crystal & symmetry & case & observed & theory & result \\
\hline
orthorhombic perovskite TiBaO$_3$ & - & +2.25% shear strain between [001] and [010] & unstrained TiBaO3 (P4mm): electronic permittivity 5.76 (approximate, square of visible refractive index 2.4); unstrained TiBaO3 (orthorhombic, Amm2): refractive index 2.395 (at 589 nm, least principal value) & r2SCAN meta-GGA & lowest ω$_{opt}$(Γ) (< 0 if imaginary) -70.92 cm^-1; relative permittivity ε$_r$ (electronic contribution, averaged over directions) 5.296; direction-averaged n(0) 2.301 \\
AlCuTe$_2$ & #160 & - & - & MACE-MPA-0 (machine-learned potential) & lowest ω$_{opt}$(Γ) (< 0 if imaginary) 40.32 cm^-1 \\
Pt$_2$RbSe$_3$ & #166 & - & - & r2SCAN meta-GGA & lowest ω$_{opt}$(Γ) (< 0 if imaginary) 41.65 cm^-1 \\
AgY$_2$Li & #123 & - & - & HSE06 hybrid DFT & lowest ω$_{opt}$(Γ) (< 0 if imaginary) 88.62 cm^-1 \\